Calculations on La4Pt2Pd2As3P (Cm) (Cm order) with SevenNet-l3i5 (machine-learned potential) yield a compression modulus of 95 GPa. Calculations on Pu2Au2In (P4/mbm) with DFT-PBEsol (remark: not the ground state) yield a compression modulus of 84 GPa.